YCuOTe (P4/nmm)
functional: r²SCAN
volume per atom: 18.6 Å³ per atom

InAl<sub>2</sub>GaP<sub>2</sub>Sb<sub>2</sub> (Pm)
functional: LDA
volume per atom: 25.0 Å³ per atom